Calculated properties

crystal & space group & functional & remark & average nearest-neighbor distance at the 6-coordinate Ni site [angstrom] \\
\hline
manganese nickel vanadium oxide MnNiV₂O₇ & C2, No. 5 & PBE & not the ground state & 2.059 \\